DFT results

ZrAl3-type InPd3 (I4/mmm), (001) face, terminated by 2 Pd over PdIn
functional: r2SCAN
work function: 4.88 eV

PuS (R-3m), (0001) surface, ending in S over Pu
functional: r2SCAN
work function: 5.61 eV

hexagonal Cu5Si (P-62m), (0001) face, terminated by Cu2Si over 3 Cu
functional: r2SCAN
work function: 4.82 eV

orthorhombic Rh2B (Pnma), (112) face, terminated by B over B and Rh
functional: r2SCAN
work function: 4.98 eV

ErAgPb (P-62m), (0001) surface, ending in Er3Pb over Ag3Pb2
functional: r2SCAN
work function: 3.78 eV

Zr3TaC4 (Pm-3m), (100) surface, ending in ZrTaC2 over Zr2C2
functional: r2SCAN
work function: 3.65 eV

EuAg5 (P6/mmm), (10-11) surface, ending in half a plane of Ag over Ag and EuAg2
functional: r2SCAN
work function: 3.89 eV

cubic Pd3YS4 (Pm-3n), (110) face, terminated by Pd over YS2
functional: r2SCAN
work function: 4.12 eV

hexagonal Sc5Si3 (P63/mcm), (10-10) face, terminated by Sc over Sc and Si
functional: r2SCAN
work function: 3.04 eV

cubic Zr4C3N (Pm-3m), (210) face, terminated by Zr2C2 over Zr2CN
functional: r2SCAN
work function: 3.22 eV

D019 Al3La, (0001) face, terminated by Al3La over Al3La
functional: r2SCAN
work function: 3.35 eV

CaNi2Si (P63/mmc), (0001) surface, ending in half a plane of Ca over Ni
functional: r2SCAN
work function: 2.27 eV

trigonal Zn2Pt2LaBa (P-3m1), (0001) face, terminated by a half-occupied layer of Ba over Zn
functional: r2SCAN
work function: 1.88 eV

cubic In3Th (Pm-3m), (110) face, terminated by a half-occupied layer of In over ThIn
functional: r2SCAN
work function: 3.85 eV

trigonal Cu2CaF9 (P321), (01-11) face, terminated by a half-occupied layer of F over F and F
functional: r2SCAN
remark: The work function lies outside the usual range, so it may be wrong; The electron affinity lies outside the usual range, so it may be wrong
work function: 9.11 eV

orthorhombic CuRh2La2Ge3 (Amm2), (001) face, terminated by Ge over 2 Rh, Ge and La
functional: r2SCAN
work function: 4.64 eV

orthorhombic ZnRuCa (Imma), (011) face, terminated by Ca over Ru2Zn
functional: r2SCAN
work function: 1.97 eV

Y4AuAl12 (Im-3m), (100) surface, ending in half a plane of Al over Y4Al2
functional: r2SCAN
work function: 3.29 eV

CrSnO4 (Cmmm), (110) surface, ending in O over Sn
functional: r2SCAN
work function: 7.73 eV

tetragonal Ni4Nb9Ge (I4/mcm), (101) face, terminated by a half-occupied layer of Ni over a half-occupied layer of Nb and Ni
functional: r2SCAN
work function: 4.06 eV

tetragonal Co2CaP2 (I4/mmm), (001) face, terminated by a half-occupied layer of Ca over P
functional: r2SCAN
work function: 1.71 eV

tetragonal Sn2NiBaGe (I4mm), (001) face, terminated by Ba over Ge
functional: r2SCAN
work function: 1.93 eV

orthorhombic WGe2 (Pnma), (001) face, terminated by Ge over Ge
functional: r2SCAN
work function: 4.72 eV

tetragonal CaN2 (I4/mmm), (001) face, terminated by N over Ca
functional: r2SCAN
work function: 3.29 eV